[GGA-PBEsol] orthorhombic TaHfSi2 in Immm: energy of formation = -0.4 eV per atom
[SevenNet-0 (machine-learned potential)] hexagonal Ga2CoZr6 in P-62m: energy of formation = -0.4 eV per atom
[PBE+U] orthorhombic NbCr3RbO9 in Pmn21: energy of formation = -2.3 eV per atom
[MACE-MPA-0 (machine-learned potential)] orthorhombic Al8Ag3Ti in C222: energy of formation = 0.0 eV per atom
[PET-OMat-S (machine-learned potential)] monoclinic NiFeI4 in C2/m (remark: doubtful: it includes the strain energy of another functional's geometry): energy of formation = -0.2 eV per atom
[MACE-MPA-0 (machine-learned potential)] tetragonal Co3V13 in P4/mmm: energy of formation = -0.1 eV per atom
[optB88-vdW] GeSn3 in P2/m: energy of formation = 0.0 eV per atom
[r2SCAN meta-GGA] tetragonal Co2TaTi in P4/mmm (remark: doubtful: it includes the strain energy of another functional's geometry): energy of formation = -0.2 eV per atom
[PET-OMAD-S (machine-learned potential)] rhombohedral ordered Ga0.5Sc0.25In0.25N in R3m: energy of formation = -0.5 eV per atom
[DFT-LDA] tetragonal ZnPbO2 in P4mm: energy of formation = -1.2 eV per atom
[WC] cubic LiCl in Pm-3m: energy of formation = -1.6 eV per atom [experimental value: LiCl (cubic, Fm-3m): formation enthalpy -408.8 kJ/mol (298 K)]
[GGA-PBE] orthorhombic CO2 in C2221: energy of formation = -0.8 eV per atom
[MS2] trigonal TaHf2Se6 in P-3m1 (remark: doubtful: it includes the strain energy of another functional's geometry): energy of formation = -1.1 eV per atom
[MACE-MPA-0 (machine-learned potential)] orthorhombic In2Zn3Ni3 in Pmm2: energy of formation = 0.0 eV per atom
[SevenNet-l3i5 (machine-learned potential)] tetragonal Cd6S3Se2Te in P4/mmm: energy of formation = -0.4 eV per atom
[GGA-PBEsol] rhombohedral KIF2 in R-3m: energy of formation = -1.9 eV per atom